First-principles data

AgIn3Sb2Te2 in P-4m2, (001) facet
functional: RPBE
remark: relaxed again to a volume 10% larger than its try's
adsorption energy of CO by RPBE: 0.02 eV

Li2SnN2 in I-42d, neutral vacancy on the nitrogen sublattice
functional: r²SCAN
change of the net moment by a vacancy: 1 μB

orthorhombic InVO4
functional: HSE06 (on a learned potential's structures, which DFT didn't relax again where its forces were small, with any size correction from that potential's own relaxations, and in HSE06's lattice)
migration barrier for interstitial Cu along the easiest path, by HSE06: 1.402 eV

Sr4CoTaO8 in Cmmm
functional: r²SCAN+U
bulk modulus: 141 GPa

Cd2ZnTe2Se in Cmc2_1, substitutional chromium on the cadmium site
functional: the study of a defect in HSE06 (with r²SCAN's lattice and size correction)
defect's donor level by HSE06, below the conduction-band bottom: 1.62 eV
defect's acceptor level by HSE06, above the valence-band top: 1.49 eV
defect's deepest level by HSE06, from the nearer band edge: 0.21 eV

α-MoB, (112) facet
functional: PET-MAD
adsorption energy of whole H2 by a learned potential, which relaxed the structures: -0.40 eV

sigma-Ta11Al4, (310) facet
functional: r²SCAN
surface energy: 2.59 J/m²

Ba2Bi2O5 in P2_1/c
functional: r²SCAN
depth of the self-trapped hole's level: 1.05 eV
hole self-trapping energy: 0.38 eV
depth of the level of a hole self-trapped on O: 1.05 eV

SbO(AsO4) in P212121
functional: HSE06
computed least direct gap: 3.99 eV
computed band gap with spin-orbit coupling: 3.97 eV

Sc24Ge8N16F in P-6m2, spin polarisation off
functional: r²SCAN
density: 4.65 g/cm³
cohesive energy: 5.90 eV/atom
states at Fermi level: 0.21 per eV per atom

KSbS2 in C2/c
functional: r²SCAN
electrons' distance to the next band at their edge: 0.11 eV
holes' least distance to the next band, among the states near their edge: 0.55 eV
hole mass in the lightest direction: 0.71 mₑ
hole mass in the heaviest direction: 2.03 mₑ
distance from the holes' edge to the other spin's: 0.00 eV
holes' distance to the next band at their edge: 0.62 eV

Sr23InZr4O32 in Cmmm
functional: r²SCAN0
density: 4.86 g/cm³
energy above competing phases: 54 meV/atom

ScC in Pnma, (010) surface
functional: r²SCAN
surface energy: 2.15 J/m²

Ni7GeO16 in P-3m1, (0001) facet, spin polarisation off
functional: r²SCAN+U+rVV10
surface energy: 0.20 J/m²

CaNb4O8 in Cm
functional: r²SCAN
shear modulus: 98 GPa
Young's modulus: 249 GPa

Cu2HgSiS4 in Pmn21
functional: r²SCAN+rVV10
mean surface energy of the equilibrium shape: 0.492 J/m²
formation energy of a 5 nm particle: -0.421 eV per atom

Er6MnBi2 in P-62m
functional: r²SCAN+rVV10
volume: 27.3 Å³ per atom

EuI3 in Cmcm, (011) facet
functional: r²SCAN+rVV10
remark: perhaps lowered by a distortion
surface energy: 0.22 J/m²

Sr2GeO4 in Pna21
functional: HSE06
computed band gap: 5.44 eV

Ti4Rh4SnSb3 in P-43m, compare: mixture
functional: LDA
volume in LDA: 18.26 Å³ per atom
formation energy in LDA: -0.781 eV per atom

FeSb3O7 in P2_1, (100) facet
functional: r²SCAN+rVV10
semilocal ionisation energy: 5.52 eV
semilocal electron affinity: 4.21 eV

Bi3InS6 in P21/m
functional: r²SCAN
volume: 26.8 Å³ per atom

Cu10Cd3Zn2Sn5S20 in C2, (10-1) surface
functional: r²SCAN
surface energy: 0.64 J/m²

pyrochlore In2Ge2O7, put: acceptor, on: cation, density: 19, kelvin: 700, level: hse06-edges, depth: 1.3
functional: py-sc-fermi, on r²SCAN's energies with HSE06's band edges
remark: with a chosen level of 1.3 eV
log10 of the free holes per cm³ at 700 K: 8.7
Fermi level at 700 K, above the valence-band top: 1.81 eV

LaHfSbO6 in P312
functional: r²SCAN
energy of formation: -2.96 eV per atom

Pb2BrClF2 in P4/nmm
functional: r²SCAN+rVV10
energy of formation: -1.99 eV per atom

KCdAs in P6_3/mmc
functional: HSE06
computed least direct gap: 0.49 eV

LaGd15Cu16O48 in R32
functional: r²SCAN+U
energy of formation: -2.21 eV per atom

Sr2Ir3O8 in C2/m, double counting: following, kelvin: 600
functional: r²SCAN+DMFT at 600 K, paramagnetic
paramagnet's gap by DMFT: 0.0 eV

Ca2VO4Br in Pbcm
functional: r²SCAN
electronic permittivity by r2SCAN: 3.58

Y2Si3 in P-1, elements: metals
functional: PBEsol
remark: another defect is cheaper
energy of the cheapest swap of two unlike atoms: 2.58 eV

YSn2 in Cmcm
functional: r²SCAN
bulk modulus: 63 GPa